Compound	System	Functional	Remark	Result
the gas-phase dissociative ionization e⁻ + Si(tBu)Cl2 → SiCl2 + tBu⁺ + 2 e⁻	-	ωB97M-V//ωB97X-D3(BJ)	not checked against measurements; unsure, as CCSD(T) disagrees	thermochemical threshold energy at 0 K 8.17 eV
thermal ALD of Ni2Si on Ni-terminated δ-Ni2Si(100) (axes b < a < c) from Ni(dmap)2, then Si3H8	doses: 10 Pa for 2 s then 100 Pa for 10 s, with 5 s purges, dmap: 1-dimethylamino-2-propoxide	a mean-field microkinetic model on r2SCAN+rVV10//rev-vdW-DF2 (worse than guessing on published processes)	this model missed its lab check; growth from the precursor alone may be false; the model has no sink for the precursor's carbon, so any that stays limits growth; saturation is unsure, as dense layers rebuild the surface; no growth of Ni2Si, with solid C favoured; that may be false, as this functional puts deposition too far uphill	net Ni growth per cycle (400 °C) 0.067 atoms/nm²; net Si growth per cycle (400 °C) 0.13 atoms/nm²
P at the Σ3(111)[1-10] symmetric tilt CTB of fcc Ir	substituting for Ir, 1.3 solute atoms per nm²	LAK + Landauer transport	the same calculation in r2SCAN missed its lab check on pure metals' clean boundaries; may not be converged	specific resistance added to the clean boundary's 0.118 fΩ m²; specific resistance 0.217 fΩ m²; mean electron reflection probability 28.8 %; Landauer conductance per area 1.324 ×10¹⁵ S/m²
hydroxylated monoclinic HfO2(-111), with 2.3 terminal OH and 2.3 bridging OH per nm²	Cl atom (bonded to Hf of the surface) of reacted SiCl2 (split into ClSi (on Hf and O) and Cl (on Hf)), coverage 0.76 per nm²	r2SCAN ΔSCF on r2SCAN+rVV10 geometries	its lab check passed, but had no case like this; other products may be lower	core-level Cl 2p3/2 binding energy (from the vacuum level of the adsorbate-free surface, calibrated to one measured line) 202.86 eV
PH adsorbate on Rh(111)	-	rev-vdW-DF2	this method missed its lab check	formation energy (against PH3(g) and H2(g)) -2.19 eV
Si3N4 glass	reaction Si-N + H2 → Si-H + H-N of one molecule with one Si-N bond, at one 1.75 Å bond picked as typical, with the attacked Si bonded to 4 N, and the leaving N to 3 Si at angles of 113° and 123° to the bond	r2SCAN on r2SCAN+rVV10 geometries	the same calculation in r2SCAN+rVV10 missed its lab check on reaction energies; a learned potential made the glass; the attacked bond doesn't fully break	reaction energy (from the free gas and the empty glass, negative if favourable) 1.22 eV
Si(nPr)(OMe)3 adsorbed on dried amorphous SiO2, with strained, exposed Si and 1.4 free OH per nm²	coverage 0.69 per nm², intact	HSE06-D3//r2SCAN+rVV10	the same calculation in r2SCAN+rVV10 missed its lab check; one small patch, and a learned potential made the glass; the surface is metastable, as it has a lower form	adsorption energy (negative if bound) -2.07 eV
copper (111) surface, bare before adsorption, with 6.1 × 10¹⁴ F atoms/cm² adsorbed	0.66 nm² cell	RPBE//r2SCAN+rVV10	r2SCAN+rVV10 missed its lab check on level shifts	work function 5.59 eV; change in work function from the unmodified surface 0.93 eV